DFT results

Calculations on the band of the Si-H stretch of SiH bonded to three Si (one mode per cell) at the reacting site after the step H2O(g) → OH* + H* (at the two atoms of one dimer (bare Si and bare Si)) on clean Si(001)-2×1 (2.4 nm² cell) with r²SCAN+rVV10 (remark: the product may have lower forms) yield a mean length of the stretching bonds of 1.492 Å and a Cartesian force constant between the bond's two atoms (along the bond) of 16.2 eV/Å².
With PBEsol, we obtain for the band of the C-N stretch of N bonded to C and Mo (mixed with the skeletal bend at C bonded to three C and N; Mo-N stretch of N bonded to C and Mo; one mode per cell) at the reacting site after the step O-H* + Mo(NtBu)2(NMe2)2 → O-Mo(NtBu)2(NMe2)* + HNMe2 on α-cristobalite SiO2(101) with 4.9 single silanols per nm² (1.6 nm² cell) (remark: the product may have lower forms) a mean length of the stretching bonds of 1.442 Å.
Calculations on the band of the antisymmetric N-H stretch of weakly hydrogen-bonded NH2 bonded to Si (5 modes per cell) at the reacting site before the step Mo(CO)6 → Mo(CO)5* + CO on (0001)-oriented β-Si₃N₄ with 6.0 NH₂ and 6.0 NH surface species per nm² (1.5 nm² surface cell) with r²SCAN+rVV10 yield a mean length of the stretching bonds of 1.011 Å, a Cartesian force constant between the bond's two atoms (along the bond) of 41.8 eV/Å² and a hydrogen-bond length from H to N of 2.24 Å.
Calculations on the band of the C-H stretch of CH bonded to two C and Hf (the higher in wavenumber of 2 such; 4 modes per cell) at the reacting site after the step O-H* + Hf(MeCp)2Me(OMe) → O-Hf(MeCp)2(OMe)* + CH4 on (0001)-oriented α-Al₂O₃ with a hydroxylated surface (15.3 bridging OH sites/nm²) (1.4 nm² surface cell) with rev-vdW-DF2 (remark: the product may have lower forms) yield a mean length of the stretching bonds of 1.089 Å.